DFT results

| crystal | space group | case | theory | remark | isotropic ⁶⁷Zn hyperfine coupling a [MHz] | axial ⁶⁷Zn hyperfine coupling b (A∥ = a + 2b) [MHz] |
|---|---|---|---|---|---|---|
| wurtzite ZnO | P63mc | Li on Zn's site next to a vacancy of O, charge 0, spin 1/2, about Cs symmetry, nucleus: Zn with 3 O at 1.94 to 1.95 Å, with the most spin, mean of 2 alike | HSE | this charge is never the stable one; the isotropic part lacks core polarization | 120 | 6.97 |